Computed values

diopside (CaMgSi2O6)
functional: HSEsol
magnetic moment: 0.00 μB/atom

triclinic In17ReSe27 (P1)
functional: r²SCAN+rVV10
volume: 26.2 Å³/atom

orthorhombic SrRh2O4 (Pmmn)
functional: r²SCAN
magnetic moment: 0.00 μB/atom

LiTi3Rh4 (R-3m)
functional: r²SCAN
volume: 14.1 Å³/atom

monoclinic LiGeF5(110) slab (C2/c)
functional: r²SCAN
adsorption energy of CO by the try's functional: -0.226 eV
length of the adsorbed CO's bond: 1.123 Å

hexagonal TaRu7 (P-6m2)
functional: r²SCAN
magnetic moment: 0.00 μB/atom

monoclinic AgPtPS2 (P2_1/c)
functional: HSE
calculated least direct gap: 2.73 eV
calculated band gap with spin-orbit coupling: 2.39 eV
density: 6.43 g/cm³
energy above competing phases: 19 meV/atom

Ba3Al5 (P63/mmc), no spin
functional: r²SCAN
volume: 30.1 Å³/atom

rhombohedral Zr3O (R32)
functional: r²SCAN
mean linear thermal expansion at 300 K in the full quasi-harmonic approximation by r2SCAN: 7.3 10⁻⁶/K
share of the positive part of the expansion at 300 K that modes with a negative Grüneisen parameter cancel, by r2SCAN: 0.00 %

triclinic Cu7MnCr8O32 (P-1)
functional: r²SCANh
formation energy: -1.41 eV/atom

cubic ordered Ga0.875Al0.125Sb (F-43m), Ge substitutional on Al
functional: a hydrogen-like model (on r²SCAN+rVV10's band mass)
remark: a hydrogen-like estimate
defect's donor level by HSE06, below the conduction-band bottom: 0.01 eV
defect's deepest level by HSE06, from the nearer band edge: 0.01 eV

Ti3P-type Nb3Si(210) slab (P4_2/n)
functional: r²SCAN
work function: 3.96 eV

C15 YIr2(311) slab
functional: r²SCAN
surface energy: 2.11 J/m2

tetragonal NaMgAu5 (I-4m2)
functional: r²SCAN
bulk modulus: 96 GPa

orthorhombic Mg2CdO3 (Immm)
functional: r²SCAN
formation energy: -2.32 eV/atom

monoclinic SrZrGe2O7 (C2)
functional: r²SCAN
magnetic moment: 0.00 μB/atom

orthorhombic Cd(OH)F (Pmn2_1)
functional: HSE06+D3
calculated band gap: 3.79 eV

La(CN2)F (Cmcm)
functional: the study of doping limits (r²SCAN, against HSE06's band edges)
n-type doping limit below the conduction-band bottom: 0.31 eV
p-type doping limit above the valence-band top: 2.01 eV

rhombohedral Nb14Al28C35N (R3), spin-paired calculation
functional: r²SCAN
density: 4.77 g/cm³
cohesive energy: 6.25 eV/atom
states at Fermi level: 0.12 per eV per atom

scheelite-type LiBiF4
functional: HSE
calculated least direct gap: 6.54 eV

tetragonal LaAuBi2 (P4/nmm)
functional: r²SCAN+rVV10
formation energy: -0.73 eV/atom

hexagonal Sc3Zr2In3 (P6_3/mcm)
functional: r²SCAN
magnetic moment: 0.00 μB/atom

hexagonal La3MgAlS7 (P6_3)
functional: HSE
calculated least direct gap: 3.65 eV
calculated band gap with spin-orbit coupling: 3.31 eV
density: 4.16 g/cm³
energy above competing phases: -12 meV/atom

trigonal Be35AuO36 (P3m1)
functional: HSE
calculated band gap: 1.61 eV